r2SCAN + transition-state theory predicts that H interstitial defect in amorphous InGaZnO$_4$, cooling rate = 3 K/ps (sample #5, 168 atoms) (remark: a learned potential made the glass; the activation energy is too high, to judge by measurements) has a log D (base 10, D in cm²/s) for the +1 charge state at 100 °C of -15.5, a log D (base 10, D in cm²/s) for the +1 charge state at 200 °C of -12.6, a log D (base 10, D in cm²/s) for the +1 charge state at 300 °C of -10.7 and a log D (base 10, D in cm²/s) for the +1 charge state at 400 °C of -9.4.